{"compound": "low-density amorphous structure of InGaZnO₄ at 5.24 grams per cubic centimetre", "system": "O atom (neighbours Ga at 1.87 Å (which has 4 O), Zn at 2.04 Å (4 O), In at 2.25 Å (6 O), In at 2.25 Å (5 O); 3.89 Å from the defect) at an O vacancy holding one H (charge -1; as H on metal; the missing O was bonded to 2 In and 2 Zn; nearest metals Zn at 2.1 Å, In at 2.2 Å, In at 2.3 Å, Zn at 2.3 Å and Ga at 3.4 Å)", "method": "DFT (r2SCAN)", "remark": "not checked against measurements; a learned potential made the glass; it may ionize in a larger cell; metals trap two of the electrons, and in HSE06 such forms are almost never as stable as charge +1; without the cell's charged background, about 0.2 eV higher per unit of positive charge; with the core hole its sign may differ", "initial-state contribution to the O 1s binding energy shift from the average over O atoms in the defect-free film [eV]": 0.17, "ΔE_B(O 1s, initial state) with respect to the same site in the defect-free cell [eV]": -0.34}